Calculated properties

Calculations on zinc tantalum oxide (Zn₂Ta₂O₇) (C2/m) with r²SCAN+rVV10 yield a total magnetic moment per atom of 0.0 μB/atom.
Calculations on niobium sulfide (Nb₅S₈) (P312) with r²SCAN+rVV10 (remark: the magnetic order is undecided) yield a total magnetic moment per atom of 0.0 μB/atom.